Simulation summary

CuB3SeS3 (space group Immm); r2SCAN meta-GGA; b-axis κl at room temperature obtained by solving the BTE with the r²SCAN functional 10.52 W/(m K); r2SCAN BTE lattice thermal conductivity along c at room temperature 2.55 W/(m K); phonon mean free path at 50% cumulative lattice thermal conductivity at room temperature (BTE, r2SCAN) 16.4 nm; isotopically pure average lattice thermal conductivity at room temperature (r2SCAN, BTE) 5.78 W/(m K); four-phonon scattering rate of heat-carrying phonons normalized to their total rate at room temperature (Boltzmann equation, r2SCAN functional) 10.2 %; lattice thermal conductivity along the most conductive direction at room temperature (BTE, r2SCAN) 10.52 W/(m K)